DFT results

When rooseveltite (BiAsO4) is calculated with PBEsol, the calculated electronic band gap is 3.34 eV. We ran r²SCAN+rVV10 on AlZn2AgSe3S in Cm, monoclinic and found that its calculated electronic band gap is 1.85 eV. When InBe2PN4 in I-42m, tetragonal is calculated with r²SCAN+rVV10, the calculated electronic band gap is 3.43 eV. We ran r²SCAN on La7Ba2As3S6 in I4/mmm, tetragonal and found that its calculated electronic band gap is 0.00 eV. When CuNa2SbS4 in I-4, tetragonal is calculated with HSE06, the calculated electronic band gap is 1.88 eV. When Os2ZrSi2 in I4/mmm, tetragonal is calculated with r²SCAN, the calculated electronic band gap is 0.00 eV. We ran r²SCANh on Ag2AlBSe4 in I-4 and found that its calculated electronic band gap is 2.43 eV. We ran r²SCAN on Ga4Co3 in Cmmm, orthorhombic and found that its calculated electronic band gap is 0.00 eV. We ran DD-r²SCANH with spin-orbit coupling on Li12Cu10Te11 in P1 and found that its calculated electronic band gap is 2.00 eV. When Mo2AgO7 in P2_1, monoclinic is calculated with r²SCAN+U, the calculated electronic band gap is 0.75 eV. We ran HSE06 on CaSiF6 in P-31c, trigonal and found that its calculated electronic band gap is 10.15 eV. When SnZnK2O3 in P2_13, cubic is calculated with r²SCAN, the calculated electronic band gap is 2.60 eV. We ran r²SCAN on ThSc4GeN3 in Cmcm, orthorhombic and found that its calculated electronic band gap is 0.00 eV. We ran r²SCAN on Ho2Pt in I4/mcm (remark: 4f levels left out) and found that its calculated electronic band gap is 0.00 eV. We ran r²SCAN+rVV10 on Rb3BiO3 in P213 and found that its calculated electronic band gap is 3.63 eV. We ran r²SCAN on NiAs-type IrTe and found that its calculated electronic band gap is 0.00 eV.